Q: What does PET-OMat-S (machine-learned potential) give for PdPtSTe in Pmm2?
A: The compression modulus is 86 GPa.

Task: estimate the PET-OMAD-S (machine-learned potential) result for ordered AlP₀.₈As₀.₂ in Imm2.
Answer: compression modulus 79 GPa

Q: What does optB88-vdW give for ordered Hf₀.₅Zr₀.₅Cl₄ in P2?
A: The compression modulus is 17 GPa.

Q: What does SevenNet-0 (machine-learned potential) give for NaYSeS in Cm?
A: The compression modulus is 41 GPa.

Task: estimate the MACE-MPA-0 (machine-learned potential) result for Mn₃Co₃Sn₂ in Amm2.
Answer: compression modulus 103 GPa

Task: estimate the DFT (PBEsol) result for CoNi₃Al₄ in Im3̄m.
Answer: compression modulus 175 GPa

Task: estimate the MACE-MPA-0 (machine-learned potential) result for Sr4NbSnTi2O12 in I4/mmm.
Answer: compression modulus 160 GPa

Task: estimate the PET-OMat-S (machine-learned potential) result for ZrPtSi2 in Pmn21.
Answer: compression modulus 151 GPa

Q: What does GFN1-xTB (tight binding) give for ZrNbMo₄S₁₂ in Cm?
A: The compression modulus is 51 GPa.

Q: What does PET-OMat-S (machine-learned potential) give for In₂Ga₃AlSb₅As in Cm?
A: The compression modulus is 43 GPa.

Q: What does SevenNet-l3i5+D3(BJ) (machine-learned potential) give for ordered Cs₁.₅Rb₀.₅O in R3̄m?
A: The compression modulus is 14 GPa.

Q: What does MACE-MPA-0 (machine-learned potential) give for Al₈As₃PSb₄ in R3m?
A: The compression modulus is 63 GPa.